[HSE06-D3(BJ)//r2SCAN+rVV10] a-Si3N4 surface bearing 4.3 NH2 groups and 4.3 NH groups per nm², reaction [C5H7O2]* + RuCp2 → C5H5* + [C5H7O2]Ru(C5H5) (RuCp2 = bis(cyclopentadienyl)ruthenium) at a full inhibitor layer of acetylacetone (enol) (bound by Hacac + NH2* → C5H7O2* + NH3; 3.4 per nm²), lateral cell area: 1.16 nm² (remark: not checked against measurements; from a constrained structure, not a true saddle; its edge-sharing tetrahedra may be unusually reactive; one patch of a glass that a learned potential made; the slab has a lower form): transition-state energy referenced to the reactants at infinite separation = 6.89 eV, activation energy from the adsorbed state = 7.51 eV
[r2SCAN+rVV10 on rescaled rev-vdW-DF2 geometries] In-doped stepped Rh(211) (one dopant atom on the Rh site 0.7 Å below the surface) (remark: the same calculation in rev-vdW-DF2 missed its lab check on pure metals; the slab may have a lower magnetic state): energy change on replacing one rhodium atom with indium drawn from gaseous InH3 less 3/2 H2, the removed atom going to solid rhodium = -3.93 eV, energy change on moving the impurity to this site from an equivalent site 4.5 Å below the surface = -1.65 eV